First-principles data

Sr4Al6PoO12 (space group I-43m) was studied in hybrid DFT (HSE06), where its calculated minimum direct band gap equals 3.25 eV, its calculated E_gap with SO coupling equals 2.68 eV and its calculated minimum vertical band gap in the presence of SOC equals 2.68 eV.